Task: estimate the r²SCAN result for the 99Ru Mössbauer spectrum of LaNb2Ru2 in I4/mmm.
Answer: isomer shift against Ru metal (Ru) 0.39 mm/s, quadrupole coupling (Ru) -0.76 mm/s, field gradient Vzz (Ru) -9.78 ×10²¹ V/m² and field gradient's asymmetry (Ru) 0.00

Task: estimate the r²SCAN result for Ru-99 Mossbauer data on orthorhombic Al8Rh2Ru in Immm, no. 71.
Answer: isomer shift against Ru metal (Ru) -0.47 mm/s, quadrupole coupling (Ru) -0.40 mm/s, field gradient Vzz (Ru) -5.20 ×10²¹ V/m² and field gradient's asymmetry (Ru) 0.35